Calculations on CoRuP in F$\bar{4}$3m, No. 216 with r²SCAN yield a states at the Fermi level of 1.07 per eV per atom. With r²SCAN, we obtain for Ta$_{5}$VW$_{2}$ in I4/mmm, No. 139 a volume of 17.0 Å³/atom. With r²SCAN, we obtain for CaVRh$_{2}$ in P4/mmm, No. 123 a site moments (V) of 0.64 μB. With HSE, we obtain for NaCrNpO$_{6}$ in C2/c, No. 15 a computed band gap of 2.22 eV.